[PBEsol ΔSCF on r2SCAN+rVV10 geometries] hydroxylated monoclinic HfO2(-111), with 2.3 terminal OH, 2.3 bridging OH and 2.3 H2O per nm², surface O atom (bonded to H and Hf, and to Mg of the adsorbate; 0.2 Å below the adsorbate-free surface's top heavy atom) beside the adsorbed product of the step O-H* + MgCp2 → O-Mg(C5H5)* + CpH, coverage 0.76 per nm² (remark: its lab check passed, but had no case like this; the product may have lower forms): O 1s binding energy (referenced to the vacuum level of the adsorbate-free surface, calibrated to one measured line) = 536.26 eV, E_B(O 1s) − E_B(substrate O 1s) = 1.37 eV
[PBEsol ΔSCF on r2SCAN+rVV10 geometries] wurtzite (B4) ZnO with a bare (10-10) surface, surface O atom (bonded to 2 Zn, and to Si of the adsorbate; 0.1 Å below the adsorbate-free surface's top heavy atom) beside the adsorbed product of the step SiCl3* → SiCl2* + Cl* (earlier: Si2Cl6 dissociates at its bond to SiCl3; SiCl3 = trichlorosilyl), surface coverage 0.75 nm⁻² (remark: its lab check passed, but had no case like this; the product may have lower forms): O 1s binding energy (referenced to the vacuum level of the adsorbate-free surface, calibrated to one measured line) = 536.80 eV, E_B(O 1s) − E_B(substrate O 1s) = 1.18 eV
[r2SCAN ΔSCF on r2SCAN+rVV10 geometries] amorphous SiO2 with 4.1 OH groups/nm², surface O atom (bonded to Si, and to Mo of the adsorbate; level with the adsorbate-free surface's top heavy atom) beside the adsorbed product of the step O-H* + O-MoCl4* → (O)2MoCl3* + HCl (earlier: MoCl5 binds at O-H and loses Cl as HCl), surface coverage 0.69 nm⁻² (remark: its lab check passed, but had no case like this; one small patch, and a learned potential made the glass; the surface is metastable, as it has a lower form; the product may have lower forms): O 1s binding energy (referenced to the vacuum level of the adsorbate-free surface, calibrated to one measured line) = 538.74 eV, E_B(O 1s) − E_B(substrate O 1s) = 0.53 eV, O 1s CLS in the initial-state approximation, relative to the substrate peak = 1.71 eV, ΔBE_final(O 1s) vs. substrate peak = -1.18 eV
[r2SCAN ΔSCF on r2SCAN+rVV10 geometries] chlorinated α-Al2O3(0001), with 5.1 terminal Cl and 5.1 bridging OH per nm², surface O atom (bonded to 3 Al, and to Zn of the adsorbate; 2.7 Å below the adsorbate-free surface's top heavy atom; one of 2 alike) beside the adsorbed product of the step O-H* + ZnEt2 → O-ZnEt* + C2H6, surface coverage 0.73 nm⁻² (remark: its lab check passed, but had no case like this; the product may have lower forms): O 1s binding energy (referenced to the vacuum level of the adsorbate-free surface, calibrated to one measured line) = 538.08 eV, E_B(O 1s) − E_B(substrate O 1s) = -0.04 eV, O 1s CLS in the initial-state approximation, relative to the substrate peak = 0.22 eV, ΔBE_final(O 1s) vs. substrate peak = -0.26 eV